Simulation summary

LDA predicts that Ba-doped monoclinic ZrO₂ (P21/c) with Ba on 6.25% of cation sites and charge-compensating vacancies on 3.12% of O sites (lattice-matched to the polar phase's (111) plane under -2% biaxial strain, own minimum-energy orientation, cation disorder from a single Zr₃₀Ba₂O₆₂ SQS) (remark: not checked against measurements) has a relative energy with respect to the ferroelectric Pca2_1 film of 41.2 meV per formula unit.
r2SCAN gives vacancy-compensated In-doped ZrO₂ in the antipolar Pbca structure, 6.25% In on cation sites, 1.56% V_O on O sites (lattice-matched to the polar phase's (001) plane under -2% biaxial strain, own minimum-energy orientation, cation disorder from a single Zr₃₀In₂O₆₃ SQS) (remark: not checked against measurements) a relative energy with respect to the ferroelectric Pca2_1 film of -37.1 meV per formula unit.
PBEsol gives polar orthorhombic (Pca21) Hf0.5Zr0.5O2 with Lu on 6.25% of the cation sites and compensating vacancies on 1.56% of the O sites (clamped to the polar phase's (111) plane at 0% biaxial strain, in its own lowest orientation, one quasi-random Hf15Zr15Lu2O63 cell) (remark: not checked against measurements) a relative energy with respect to the ferroelectric Pca2_1 film of 0.0 meV per formula unit.
r2SCAN+rVV10 gives polar orthorhombic (Pca21) ZrO2 with uncompensated vacancies on 1.56% of the O sites (clamped to the polar phase's (111) plane at -2% biaxial strain, in its own lowest orientation, Zr32O63 cell) (remark: not checked against measurements) a relative energy with respect to the ferroelectric Pca2_1 film of -0.3 meV per formula unit.